SrPdP2O6 (R3, rhombohedral) by r2SCAN (remark: doubtful: the cell is unstable against strain in DFT) => elastic tensor component C11 43.13 GPa, elastic tensor component C12 26.94 GPa, elastic tensor component C13 3.91 GPa, elastic tensor component C33 19.06 GPa, elastic tensor component C44 -11.23 GPa